Sr₄Zr₃HfO₁₂ (strontium zirconium hafnium oxide) in P4/mmm, at 2 GPa by mBJ (remark: doubtful: the result may have an error that comes from the set-up or the analysis) -> electron effective mass 0.62 m_e
Sm2YMn4Sn4 in Immm by DFT (r2SCAN) (remark: doubtful: it includes the strain energy of another functional's geometry) -> formation energy -0.42 eV/atom
ZrTiO₄ (zirconium titanium oxide) in I4₁md, at 12 GPa by PBEsol+U -> hole mass (harmonic mean over directions) 1.823 m_e
orthorhombic ZnGeN₂ by DFT (r2SCAN) -> electron effective mass 0.19 m_e
W₃Cr₃C₂N₄ in P3m1 by DFT (r2SCAN) -> density of states within about 0.4 eV of the Fermi level 0.506 states/eV per atom, spin polarisation near the Fermi level 36.77 %, largest spin moment on one atom 2.631 μB
C₇H₉NO₂S in P1, +0.75% biaxial strain in the (100) plane by r2SCAN+D3(BJ) -> longest distance from C to its first shell of neighbours 1.497 Å, strain normal to the (100) plane -0.705 %
SrCd2YTe4 in P2/m by r2SCAN+SOC -> volume 32.2 Å³/atom
Hf2Ir in I4/mcm by DFT (PBEsol) -> formation energy -0.71 eV/atom
In₂AlP₂As in Cm by DFT (PBEsol) -> formation energy -0.30 eV/atom
Pt-Ni compound Pt₄Ni₃ in R3, no spin by DFT (r2SCAN) -> lattice constant a 7.053 Å, lattice constant c 6.514 Å, density 16.98 g/cm³, mean distance to the nearest neighbour 2.602 Å
MgYRh2Ga2 in P-3m1 by MS0 -> formation energy -0.81 eV/atom
Hg₅S₂SeTe₂ in C2/m, on the lattice of Sn5S2SeTe2 by EV93 -> computed band gap 0.00 eV